DFT results

Q: What does r²SCAN give for Na3BiSc2Se6 (#12)?
A: The electron density of states mass is 1.8 m_e, the effective density of conduction states at 300 K is 6.2e+19 per cm³, the distance to the next conduction band is 0.04 eV, the hole mass is 1.2 m_e, the hole density of states mass is 5.8 m_e and the effective density of valence states at 300 K is 3.5e+20 per cm³.

Task: estimate the r2SCAN+U result for LaU2O6 (#4).
Answer: electron density of states mass 6.9 m_e, effective density of conduction states at 300 K 4.5e+20 per cm³, distance to the next conduction band of its spin 0.01 eV, distance to the conduction bottom of the other spin 0.56 eV, hole mass 9.4 m_e and hole density of states mass 5.4 m_e

Q: What does r2SCAN+U give for Co6O5F7 (#1)?
A: The electron density of states mass is 2.2 m_e, the effective density of conduction states at 300 K is 8.1e+19 per cm³, the distance to the next conduction band of its spin is 0.08 eV, the distance to the conduction bottom of the other spin is 0.04 eV, the hole mass is 4.9 m_e and the hole density of states mass is 5.7 m_e.

Task: estimate the r2SCAN+rVV10 result for Cs2NpI2Br4 (I4/mmm).
Answer: electron density of states mass 6.1 m_e, effective density of conduction states at 300 K 3.8e+20 per cm³, distance to the next conduction band of its spin 0.00 eV, distance to the conduction bottom of the other spin 0.70 eV, hole mass 3.0 m_e and hole density of states mass 4.2 m_e

Task: estimate the r2SCAN+rVV10 result for Sr3O2Cl2 (#12).
Answer: electron density of states mass 0.43 m_e, effective density of conduction states at 300 K 7.2e+18 per cm³, distance to the next conduction band 0.76 eV, hole mass 6.9 m_e, hole density of states mass 13 m_e and effective density of valence states at 300 K 1.2e+21 per cm³

Q: What does r²SCAN give for Sr2MnZrS5 (#36)?
A: The electron density of states mass is 1.2 m_e, the effective density of conduction states at 300 K is 3.3e+19 per cm³, the distance to the next conduction band of its spin is 0.16 eV, the hole mass is 5.2 m_e, the hole density of states mass is 6.5 m_e and the effective density of valence states at 300 K is 4.2e+20 per cm³.

Task: estimate the r2SCAN+U+rVV10 result for RbMn2PuCl8 (R32).
Answer: electron density of states mass 25 m_e, effective density of conduction states at 300 K 3.1e+21 per cm³, distance to the next conduction band of its spin 0.00 eV, distance to the conduction bottom of the other spin 1.56 eV, hole density of states mass 15 m_e and effective density of valence states at 300 K 1.4e+21 per cm³

Task: estimate the r2SCAN+rVV10 result for C18H28N2O2 (#2).
Answer: electron density of states mass 3.7 m_e, effective density of conduction states at 300 K 1.8e+20 per cm³, distance to the next conduction band 0.74 eV, hole mass 9.7 m_e, hole density of states mass 13 m_e and effective density of valence states at 300 K 1.2e+21 per cm³

Task: estimate the r²SCAN result for Zr2FePdSb2 (#122).
Answer: electron density of states mass 1.6 m_e, effective density of conduction states at 300 K 5.2e+19 per cm³, distance to the next conduction band 0.00 eV, hole mass 1.8 m_e, hole density of states mass 5.3 m_e and effective density of valence states at 300 K 3.1e+20 per cm³

Task: estimate the r2SCAN+rVV10 result for β-Pb3(PO4)2 (R-3m).
Answer: electron density of states mass 2.0 m_e, effective density of conduction states at 300 K 7e+19 per cm³, distance to the next conduction band 0.90 eV, hole mass 1.8 m_e, hole density of states mass 7.4 m_e and effective density of valence states at 300 K 5.1e+20 per cm³

Q: What does r2SCAN+U give for MnGa2MoO8 (Cmmm)?
A: The electron density of states mass is 0.92 m_e, the effective density of conduction states at 300 K is 2.2e+19 per cm³, the distance to the next conduction band of its spin is 0.86 eV, the hole mass is 2.0 m_e, the hole density of states mass is 2.0 m_e and the effective density of valence states at 300 K is 7e+19 per cm³.

Task: estimate the r2SCAN+U result for La5Mg2Mn3O15 (#2).
Answer: electron density of states mass 3.3 m_e, effective density of conduction states at 300 K 1.5e+20 per cm³, distance to the next conduction band of its spin 0.25 eV, hole mass 0.81 m_e, hole density of states mass 2.5 m_e and effective density of valence states at 300 K 9.9e+19 per cm³

Q: What does r²SCAN give for In6Sn8S19 (#1)?
A: The electron density of states mass is 1.3 m_e, the effective density of conduction states at 300 K is 3.9e+19 per cm³, the distance to the next conduction band is 0.30 eV, the hole mass is 1.3 m_e, the hole density of states mass is 1.9 m_e and the effective density of valence states at 300 K is 6.5e+19 per cm³.

Q: What does r2SCAN+rVV10 give for C10H10Cl2N2O4 (#14)?
A: The electron density of states mass is 9.6 m_e, the effective density of conduction states at 300 K is 7.5e+20 per cm³, the distance to the next conduction band is 0.00 eV, the hole mass is 7.0 m_e, the hole density of states mass is 7.8 m_e and the effective density of valence states at 300 K is 5.5e+20 per cm³.

Task: estimate the r2SCAN+U+rVV10 result for Rb2V3Cl8 (#12).
Answer: electron density of states mass 8.9 m_e, effective density of conduction states at 300 K 6.7e+20 per cm³, distance to the next conduction band of its spin 0.04 eV, distance to the conduction bottom of the other spin 0.00 eV, hole mass 20 m_e and hole density of states mass 11 m_e

Task: estimate the r2SCAN+U result for KUCl6 (#5).
Answer: electron density of states mass 10 m_e, effective density of conduction states at 300 K 8.3e+20 per cm³, distance to the next conduction band of its spin 0.00 eV, distance to the conduction bottom of the other spin 0.44 eV, hole density of states mass 25 m_e and effective density of valence states at 300 K 3.1e+21 per cm³